When GaP, doped with 10^17.6 cm⁻³ Zn, grown at 1000 °C with anion share 0.4 and 10^−2 bar of hydrogen, annealed at 500 °C is calculated with HSE (33% exact exchange) defect energies in mass action (remark: an upper limit), the log10 of the compensating charge density in cm⁻³ is 12.
When GaSb, doped with 10^18.87 cm⁻³ Zn, grown at 400 °C with anion share 0.6 is calculated with HSE (33% exact exchange) defect energies in mass action (remark: an upper limit), the log10 of the compensating charge density in cm⁻³ is 12.
We ran our DFT code (r2SCAN) on ZnTe (dopant: Cu, doping density: 10^17.25/cm³, growth: 800 °C at anion share 0.85) (remark: an upper limit) and found that its log10 of the compensating charge density in cm⁻³ is 12.
We ran VASP (PBEsol with hybrid band edges) on WS2 (dopant: Nb, doping density: 10^20.43/cm³, growth: 1100 °C at anion share 0.85) (remark: an upper limit) and found that its log10 of the compensating charge density in cm⁻³ is 12.
We ran HSE (25% exact exchange in Si, 33% in Ge) defect energies with mass action on boron-doped silicon grown at 650 °C with a dopant concentration of 10^18 cm⁻³ (remark: an upper limit) and found that its log10 of the compensating charge density in cm⁻³ is 12.
We ran VASP (PBEsol with hybrid band edges) on CuGaO2:N (N_N = 10^15 cm⁻³, T_growth = 900 °C, anion share = 0.9, Cu share = 1) and found that its log10 of the compensating charge density in cm⁻³ is 19.39.
We ran our DFT code (r2SCAN) on WSe2, doped with 10^20.6 cm⁻³ Ta, grown at 1000 °C with anion share 0.75 (remark: an upper limit) and found that its log10 of the compensating charge density in cm⁻³ is 12.
When gallium-doped germanium grown at 1000 °C with a dopant concentration of 10^19 cm⁻³ is calculated with VASP (PBEsol with hybrid band edges) (remark: an upper limit), the log10 of the compensating charge density in cm⁻³ is 12.
We ran VASP (PBEsol) on SnS grown in a hydrogen ambient (10^−2.5 bar, 295 °C, anion share 1) with Na at a doping level of 10^17.6 cm⁻³ and given a post-growth anneal at 275 °C (remark: hydrogen from H2 or its compound with the anion, whichever gives it the lower chemical potential; an upper limit) and found that its log10 of the compensating charge density in cm⁻³ is 12.
We ran our DFT code (r2SCAN) on MoS2, doped with 10^20.67 cm⁻³ Nb, grown at 1100 °C with anion share 0.95 (remark: an upper limit) and found that its log10 of the compensating charge density in cm⁻³ is 12.
We ran HSE (25% exact exchange, 33% in cubic BN) defect energies in mass action on BAs, doped with 10^18.55 cm⁻³ Be, grown at 900 °C with anion share 1 (remark: an upper limit) and found that its log10 of the compensating charge density in cm⁻³ is 12.
When Cu2O, doped with 10^16.1 cm⁻³ Li, grown at 890 °C with anion share 1 is calculated with HSE06 defect energies in mass-action equilibrium, the log10 of the compensating charge density in cm⁻³ is 14.17.